According to HSE06, a pair made of a Hf-for-Al substitution and a S-for-N substitution in 2H-aluminium nitride (charge +1, spin 1/2, about Cs symmetry, nucleus: Al with 4 N at 1.86 to 1.96 Å, 2.83 Å from the atom with the most spin) (remark: the isotropic part lacks core polarization) has a smallest-magnitude principal component of A(²⁷Al) of 20.6 MHz, an aluminum-27 A-tensor principal value ranked second by magnitude of 21.2 MHz and a largest-magnitude principal value of the ²⁷Al hyperfine tensor of 22.2 MHz. At the HSE06 level, an Os-for-Al substitution in α-aluminum(III) oxide (#167) (charge +2, spin 3/2, about C3 symmetry, nucleus: Al with 6 O at 1.84 to 1.96 Å, 3.33 Å from the atom with the most spin, mean of 3 alike) (remark: the isotropic part lacks core polarization) shows a smallest-magnitude principal component of A(²⁷Al) of 2.47 MHz, an aluminum-27 A-tensor principal value ranked second by magnitude of 2.63 MHz and a largest-magnitude principal value of the ²⁷Al hyperfine tensor of 5.09 MHz.